DFT results

* P6₃/mmc Ti₂GaN(0001)/4H SiC(0001)B stack, lattice match 3: r2SCAN+rVV10 with HSE06 band edges (remark: this method failed a lab check: a barrier's change between two metals on one substrate) Ec − EF at the interface 0.660 eV, EF − Ev at the interface 2.48 eV
* P6₃/mmc NbSe₂(0001)/P6₃/mmc InSe(0001) stack: r2SCAN+rVV10 with HSE06 band edges (remark: this method failed a lab check: a barrier's change between two metals on one substrate) Ec − EF at the interface 0.998 eV, EF − Ev at the interface 0.123 eV